Simulation summary

## Au3 Pd1 Pt2 (P-3m1, No. 164)
HSE12 results
remark: doubtful
enthalpy of mixing ΔH_mix from the P-3m1 end members PtPd2 and PtAu2: -46.33 meV atom⁻¹

## Cu1 Hf4 Rh1 (P4/mmm, No. 123)
PBEsol+DMFT results
largest long-lived d-shell local moment in the paramagnetic state: 0.072 Bohr magnetons
largest instantaneous d-shell magnetic moment: 1.223 Bohr magnetons
effective mass enhancement: 1.030

## In2AlAs2Bi (Imm2)
PET-OMat-S (machine-learned potential) results
heat of formation: -0.14 eV atom⁻¹

## Br1 I3 Mg2 (Pm, No. 6), -3% uniaxial strain along [010]
LDA results
volume: 30.1 Å3/atom

## Al1 In1 S3 (R3c, No. 161), -3% uniaxial strain along [0001]
DSH results
calculated smallest direct gap: 3.096 eV

## Cr1 Ni1 Se2 (P-31m, No. 162), on the lattice of TiCrSe2
PBEsol+SOC results
DOS within ~0.4 eV of E_F: 0.674 states/eV per atom
largest atomic spin magnetic moment: 3.209 Bohr magnetons
largest absolute orbital contribution to an atom's magnetic moment: 0.029 Bohr magnetons

## tantalum(V) oxide (Ta2O5) (Pmmn, No. 59), at 5 GPa
PBEsol results
remark: without LO-TO splitting
top zone-centre optical mode: 1033 cm-1

## Nb1 Sn2 (I4/mcm, No. 140)
r²SCAN+D3(BJ)+SOC results
DOS within ~0.2 eV of E_F: 0.579 states/eV per atom

## theta-aluminium oxide, +2% biaxial strain in the (001) plane, other dimensions held
HSE06 results
calculated bandgap: 6.22 eV
lab value: unstrained Al2O3 (θ, C2/m): band gap 7.4 eV

## Si1 Zr5 (Cmmm, No. 65)
HSE06 results
DOS within ~0.2 eV of E_F: 1.001 states/eV per atom

## Ga2Sb (P63/mmc), -1.2% uniaxial strain along [0001]
PET-OMAD-S (machine-learned potential) results
remark: without LO-TO splitting
top zone-centre optical mode: 129 cm-1

## Ta4 Ti3 (P6/mmm, No. 191)
r²SCAN+SOC results
volume: 17.6 Å3/atom

## Ga1 La1 N1 Pd1 (P4/nmm, No. 129)
r²SCAN+SOC results
DOS within ~0.2 eV of E_F: 0.310 states/eV per atom

## Ga1 Ni2 Ti3 (P4/mmm, No. 123)
PBEsol results
DOS within ~0.4 eV of E_F: 1.071 states/eV per atom

## Be2 Cd1 Te6 Zn3 (P3m1, No. 156), +3% shear strain between [1-100] and [11-20]
r2SCAN results
remark: without LO-TO splitting
top zone-centre optical mode: 480 cm-1

## Ba4 C3 Ir2 N1 Pt2 (Fmmm, No. 69)
r2SCAN results
volume: 21.8 Å3/atom

## φ-AgIn2 (I4/mcm), -1% biaxial strain in the (001) plane
PET-MAD-S 1.6 (machine-learned potential) results
lowest zone-center optical phonon frequency (negative if imaginary): 38.84 cm-1

## Hf1 Te1 (Pnma, No. 62)
r2SCAN results
DOS within ~0.2 eV of E_F: 0.323 states/eV per atom

## wurtzite GaN (P63mc), +3% shear strain between [0001] and [1-100]
r2SCAN results
strain energy: 3.088 meV atom⁻¹
shearing stress: 2.880 GPa

## vanadium metal (V) (Im-3m, No. 229)
MN15-L results
DOS within ~0.4 eV of E_F: 1.545 states/eV per atom

## F6 Nb1 V1 (I4/mmm, No. 139)
rMS-RPBEl results
remark: doubtful: it includes the strain energy of another functional's geometry
heat of formation: -2.70 eV atom⁻¹

## Cu1 K1 S1 (P63/mmc, No. 194)
PBEsol results
electron effective mass: 0.14 mₑ

## β-WB (Cmcm), +0.5% uniaxial strain along [001]
r2SCAN results
DOS within ~0.2 eV of E_F: 0.367 states/eV per atom
⟨v_F⟩: 7.053 10⁵ m/s
strain energy: 0.306 meV atom⁻¹
σ_uniaxial (tensile > 0): 2.098 GPa

## Mo1 N2 W1 (P-6m2, No. 187), on the lattice of ZrWN2
PBEsol+DMFT results
largest long-lived d-shell local moment in the paramagnetic state: 0.191 Bohr magnetons
largest instantaneous d-shell magnetic moment: 1.768 Bohr magnetons
effective mass enhancement: 1.114

## stannite-type Cu2ZnSiTe4, -1.2% biaxial strain in the (100) plane
PBEsol results
calculated bandgap: 0.17 eV
lab value: unstrained Cu2ZnSiTe4 (tetragonal, I-42m): band gap 1.47 eV

## Al1 As1 In1 Sb1 (Pmmn, No. 59)
HSEsol results
DOS within ~0.2 eV of E_F: 0.307 states/eV per atom

## Al1 In1 N2 (I-42d, No. 122), -1.5% uniaxial strain along [001]
SevenNet-0 (machine-learned potential) results
strain energy: 0.987 meV atom⁻¹
σ_uniaxial (tensile > 0): -1.575 GPa

## Ga1 N8 Sc7 (Cmmm, No. 65), on the lattice of Sc7InN8
DSH results
calculated bandgap: 1.60 eV

## Te1 Ti5 (C2/m, No. 12)
SOGGA results
heat of formation: -0.27 eV atom⁻¹

## Al6 Ga2 Ni1 (P-62m, No. 189)
r2SCAN results
calculated bandgap: 0.00 eV

## Al2 Fe3 Mo1 (P3m1, No. 156)
LDA results
remark: doubtful: it includes the strain energy of another functional's geometry
enthalpy of mixing ΔH_mix from the P-3m1 end members Fe2Al and Mo2Al: 83.30 meV atom⁻¹

## At6 F3 La2 Y1 (Cm, No. 8)
r²SCAN+D3(BJ) results
density: 7.299 g/cm^3
average distance from each atom to its closest neighbor: 2.856 Å
cell length a: 7.361 Å
b lattice parameter: 12.75 Å
cell parameter along the c axis: 8.521 Å
cell angle beta (conventional cell): 106.7 degrees